Simulation summary

crystal; system; method; remark; result
AlH(CH3)Cl adsorbed on Al/Co-terminated CoAl(110); -; optB88-vdW//rev-vdW-DF2; "the same calculation in rev-vdW-DF2 missed its lab check; some starts fell apart, so it may be short-lived"; "adsorption energy (negative if bound) -2.65 eV; formation energy (against Al(s), CH4(g), HCl(g) and H2(g)) -2.89 eV"
AsH3 adsorbed on hydroxylated α-cristobalite SiO2(101) with 4.9 single Si–OH groups per nm²; coverage 0.61 per nm², intact; RPBE-D3//r2SCAN+rVV10; the same calculation in r2SCAN+rVV10 missed its lab check; adsorption energy (negative if bound) -0.26 eV
S* on Si(100)-(2×1) (1 OH + 1 H per dimer, all OH on the same side of the row); coverage 0.85 per nm²; ωB97M-V//r2SCAN+rVV10; "not checked against measurements; a bond of the surface opens"; adsorption energy (negative if bound) -4.62 eV
Si2Cl6 on am-Al2O3 with a surface OH concentration of 7.2×10¹⁴ cm⁻²; coverage 0.90 per nm², intact; HSE06-D3//r2SCAN+rVV10; "not checked against measurements; one small patch, and a learned potential made the glass; the surface is metastable, as it has a lower form; a bond of the surface opens"; adsorption energy (negative if bound) -1.59 eV